Calculated properties

When a surface Mo atom (bonded to H and 10 Mo; level with the adsorbate-free surface's top heavy atom; one of 4 alike) beside the adsorbed product of the step SiH3* → SiH2* + H* (earlier: SiH4 dissociates at its bond to H) on clean Mo(110) (adsorbed at an areal density of 0.89/nm²) is calculated with PBEsol ΔSCF on r²SCAN+rVV10 geometries (remark: its lab check passed, but had no case like this; the product may have lower forms), the core-level Mo 3d5/2 binding energy (from the Fermi level, calibrated to one measured line) is 227.71 eV and the core-level Mo 3d5/2 binding-energy shift (relative to the substrate's own line) is -0.19 eV.